DFT results

PBEsol gives Cd3Sb2 in Pn-3m, cubic a mean atomic volume of 30.1 Å³ per atom.
EAM (force field) gives ordered W0.5Mo0.5 in Cmmm, orthorhombic (+1% (010) biaxial strain) a mean atomic volume of 16.0 Å³ per atom.